La(CN2)Cl [#62] was studied in DFT-r2SCAN, where its ΔH_f equals -1.5 eV atom⁻¹.
Rh3Sn2Ge2 [I213] was studied in DFT-r2SCAN, where its ΔH_f equals -0.2 eV atom⁻¹.
Within DFT-r2SCAN, Ca2Ir2Si [#15] is found to have a ΔH_f of -0.8 eV atom⁻¹.
Within DFT-r2SCAN, Tl3Mo3Se4 [#176] (no spin) is found to have a ΔH_f of -0.5 eV atom⁻¹.
Th7Ni3As14 [#44] was studied in DFT-r2SCAN, where its ΔH_f equals -1.1 eV atom⁻¹.
Within r²SCAN+rVV10, YMgCuP2 [#156] is found to have a ΔH_f of -1.1 eV atom⁻¹.
Within DFT-r2SCAN, NaHfI5 [Cmmm] is found to have a ΔH_f of -1.0 eV atom⁻¹.
Within DFT-r2SCAN, Rb3CaAsI2 [R3m] is found to have a ΔH_f of -1.3 eV atom⁻¹.
MnB [Cmcm] was studied in DFT-r2SCAN, where its ΔH_f equals -0.5 eV atom⁻¹. Measurements on MnB (Pnma) find a formation enthalpy of -75.3 kJ/mol (298 K).
Within DFT-PBE, hexagonal Laves phase ZrV2 is found to have a ΔH_f of 0.0 eV atom⁻¹.
Within DFT-r2SCAN, Y2MgF8 [#12] is found to have a ΔH_f of -4.3 eV atom⁻¹.
Within DFT-r2SCAN, SrIr2Ge2 [P4/nmm] is found to have a ΔH_f of -0.7 eV atom⁻¹.
BaBeSi2O6 [#1] was studied in DFT-r2SCAN, where its ΔH_f equals -3.1 eV atom⁻¹.
Within DFT-HSE06, Ag2BrCl [#166] is found to have a ΔH_f of -0.5 eV atom⁻¹.
Within r²SCAN+rVV10, BiIr2AsS2 [#4] is found to have a ΔH_f of -0.5 eV atom⁻¹.
thallium(I) hexafluoroantimonate (TlSbF6) [#225] was studied in DFT-r2SCAN, where its ΔH_f equals -2.4 eV atom⁻¹.